Ru(0001) surface with a (2×2) overlayer of O in hcp hollows at 0.25 ML coverage, band of the symmetric C-H stretch of CH3 bonded to Ru (one mode per cell) at the reacting site after the step Pt(MeCp)Me3 → Pt(MeCp)Me2* + Me*, cell covering 1.0 square nanometres by rev-vdW-DF2 (remark: the product may have lower forms) => mean length of the stretching bonds 1.102 Å
α-cristobalite SiO2(101) with 4.9 single silanols per nm², band of the O-H stretch of weakly hydrogen-bonded OH bonded to Si (the lower in wavenumber of 2 such; one mode per cell) at the reacting site before the step O-H* + Hf(MeCp)2Me(OMe) → O-Hf(MeCp)Me(OMe)* + MeCpH, 1.6 nm² cell by r2SCAN+rVV10 => mean length of the stretching bonds 0.968 Å, Cartesian force constant between the bond's two atoms (along the bond) 47.1 eV/Å², hydrogen-bond length from H to O 2.30 Å
bare Ir(111) surface, band of the Ir-H stretch of IrH bonded to 9 Ir (one mode per cell) at the reacting site after the step H2O → OH* + H* (H2O dissociates at a bond to H), cell covering 1.0 square nanometres by r2SCAN+rVV10 (remark: the product may have lower forms) => mean length of the stretching bonds 1.600 Å, Cartesian force constant between the bond's two atoms (along the bond) 15.7 eV/Å²
amorphous InGaZnO$_{4}$ surface with 6.9 OH groups per nm², band of the symmetric Si-Cl stretch of Cl bonded to Si (mixed with the Si-Si stretch of Si bonded to three Cl and Si; the highest in wavenumber of 3 such; one mode per cell) at the reacting site before the step O-Si(SiCl3)Cl2* + H2O → O-Si(SiCl3)Cl(OH)* + HCl (earlier: Si2Cl6 binds at O-H and loses Cl as HCl; SiCl3 = trichlorosilyl), cell covering 1.2 square nanometres by DFT (PBEsol) (remark: one small patch, and a learned potential made the glass) => mean length of the stretching bonds 2.057 Å
OH-covered monoclinic HfO$_{2}$(-111) (2.3 terminal OH nm⁻², 2.3 bridging OH nm⁻²), band of the O-H stretch of hydrogen-bonded OH bonded to two Hf (the higher in wavenumber of 2 such; one mode per cell) at the reacting site after the step O-H* + MoOCl4 → O-MoOCl3* + HCl, cell covering 1.3 square nanometres by DFT (PBEsol) (remark: other bonds also changed, which the equation doesn't show; the product may have lower forms) => mean length of the stretching bonds 1.015 Å
bare Mo(110) surface, band of the Mo-F stretch of F bonded to Mo and W (one mode per cell) at the reacting site before the step WF4* → WF3* + F* (earlier: WF6 dissociates at its bond to F, then the fragment gives F to the face), cell covering 1.1 square nanometres by DFT (PBEsol) => mean length of the stretching bonds 2.144 Å
bare Cu(100) surface, band of the symmetric Si-C stretch of CH3 bonded to Si (one mode per cell) at the reacting site after the step SiMe3(NMe2) → SiMe3* + NMe2*, cell covering 1.0 square nanometres by r2SCAN+rVV10 (remark: the product may have lower forms) => mean length of the stretching bonds 1.898 Å, Cartesian force constant between the bond's two atoms (along the bond) 12.1 eV/Å²
β-Si$_{3}$N$_{4}$(0001) with surface densities of 6.0 nm⁻² for NH$_{2}$ and 6.0 nm⁻² for NH, band of the Si-N stretch of NH2 bonded to Si (one mode per cell) at the reacting site after the step N-H* + SiH3(NiPr2) → N-SiH3* + HNiPr2, cell covering 1.5 square nanometres by rev-vdW-DF2 (remark: the product may have lower forms) => mean length of the stretching bonds 1.740 Å
hydroxylated α-Al$_{2}$O$_{3}$(0001) surface with 15.3 bridging OH groups per nm², band of the O-H stretch of weakly hydrogen-bonded OH bonded to two Al (the lower in wavenumber of 2 such; one mode per cell) at the reacting site before the step O-SiMe3* + TiCl4 → O-TiCl3* + SiMe3Cl (earlier: SiMe3(NMe2) binds at O-H and loses NMe2 as HNMe2), cell covering 1.4 square nanometres by rev-vdW-DF2 => mean length of the stretching bonds 0.968 Å
H-terminated Si(110) (apart from the reaction site), band of the Si-H stretch of SiH bonded to three Si (2 modes per cell) at the reacting site after the step Br* + H* → HBr(g) (at two bonded surface atoms (Ge-Br and Ge-H)), cell covering 1.3 square nanometres by rev-vdW-DF2 (remark: the product may have lower forms) => mean length of the stretching bonds 1.509 Å
bare anatase TiO2(101), band of the Mo-O stretch of O bonded to Mo (one mode per cell) at the reacting site after the step MoO2Cl2 → MoO2Cl* + Cl*, 1.2 nm² cell by DFT (PBEsol) (remark: the product may have lower forms) => mean length of the stretching bonds 1.673 Å